Hf₆AlN (R3̄)
functional: r2SCAN
magnetic moment: 0.00 μB/atom